- Cu substituting for Al at the Σ3 (112)[1-10] symmetric tilt grain boundary in RhAl with the CsCl structure, one solute atom per 0.87 nm²: RPBE (remark: not checked against measurements) segregation energy from a substitutional site in bulk RhAl (negative if bound) (most stable site) -0.08 eV